Calculated properties

We ran RPBE on r²SCAN+rVV10 geometries on a short-circuited TaN(111)/Hf0.5Zr0.5O2(001)/TaN(111) capacitor with a polar Pca2_1 film and Ta-terminated electrodes (ordered-alloy film of 8 cation layers, rocksalt TaN strained to the film lattice, monodomain with sharp interfaces, P relative to cubic fluorite, 1/2 F added per outermost cation at the top interface, P directed toward the top electrode) (remark: not checked against measurements; an electrode reconstructed; an electrode reconstructed in the reference capacitor) and found that its shift of the top interface's electron barrier from the stoichiometric interface's is -0.93 eV.

When (111)-oriented polar orthorhombic HfO2 (space group Pca2_1) between short-circuited (0001)-oriented ruthenium electrodes (6 cation planes thick, hcp Ru strained to fit the film, abrupt single-domain model, polarization counted from cubic fluorite, with 1/2 O added for each outermost cation at its top interface, polarized away from the top interface) is calculated with r²SCAN+rVV10 (remark: not checked against measurements), the shift of the top interface's electron barrier from the stoichiometric interface's is 0.56 eV.

When a shorted Hf0.5Zr0.5O2-based FeCAP (Pca21 phase, (001) orientation) with CoSi2(001) electrodes terminated by silicon (8 cation planes thick, ordered alloy, fluorite-type CoSi2 strained to fit the film, abrupt single-domain model, polarization counted from cubic fluorite, with 1/2 N added for each outermost cation at its top interface, polarized away from the top interface) is calculated with TASK on r²SCAN+rVV10 geometries (remark: not checked against measurements; the electrode is strained by up to 5.1%), the shift of the top interface's electron barrier from the stoichiometric interface's is -0.44 eV.

We ran RPBE on r²SCAN+rVV10 geometries on a short-circuited IrO2(100)/Hf0.5Zr0.5O2(001)/IrO2(100) capacitor with a polar Pca2_1 film and O-terminated electrodes (8 cation planes thick, ordered alloy, rutile IrO2 strained to fit the film, abrupt single-domain model, polarization counted from cubic fluorite, with 1/2 N added for each outermost cation at its top interface, polarized toward the top interface) (remark: not checked against measurements; the reference film became distorted at an interface) and found that its shift of the top interface's electron barrier from the stoichiometric interface's is 0.89 eV.

When a short-circuited Pt(111)/wurtzite AlN(0001)/Pt(111) capacitor (8 cation planes thick, fcc Pt strained to fit the film, abrupt single-domain model, with 1/3 N removed for each outermost cation at its top interface, polarized away from the top interface) is calculated with RPBE on r²SCAN+rVV10 geometries (remark: not checked against measurements; an electrode reconstructed; an electrode reconstructed in the reference capacitor), the shift of the top interface's electron barrier from the stoichiometric interface's is -0.54 eV.

We ran r²SCAN+rVV10 on a short-circuited Mo(110)/wurtzite Al0.67Sc0.33N(0001)/Mo(110) capacitor (8 cation planes thick, ordered alloy with zigzag chains of the rarer cation, bcc Mo strained to fit the film, single domain, with Mg in place of all the outermost cations at its top interface, polarized away from the top interface) (remark: not checked against measurements) and found that its shift of the top interface's electron barrier from the stoichiometric interface's is 0.62 eV.

We ran RPBE on r²SCAN+rVV10 geometries on FE Hf0.5Zr0.5O2(111) (Pca2_1) between (111)-oriented rhodium plates with no voltage across them (6 cation planes thick, ordered alloy, fcc Rh strained to fit the film, abrupt single-domain model, polarization counted from cubic fluorite, with 1/2 F added for each outermost cation at its top interface, polarized toward the top interface) (remark: not checked against measurements; rough, as the potential in the film isn't linear; the film became distorted at an interface) and found that its shift of the top interface's electron barrier from the stoichiometric interface's is 0.32 eV.

When a short-circuited RuO2(100)/Hf0.5Zr0.5O2(001)/RuO2(100) capacitor with a polar Pca2_1 film and O-terminated electrodes (8 cation planes thick, ordered alloy, rutile RuO2 strained to fit the film, abrupt single-domain model, polarization counted from cubic fluorite, with 1/2 O removed and 1/2 N added for each outermost cation at its top interface, polarized away from the top interface) is calculated with LDA on r²SCAN+rVV10 geometries (remark: not checked against measurements; an electrode reconstructed; sensitive to spin; sensitive to spin in the reference capacitor; the reference film became distorted at an interface), the shift of the top interface's electron barrier from the stoichiometric interface's is -0.71 eV.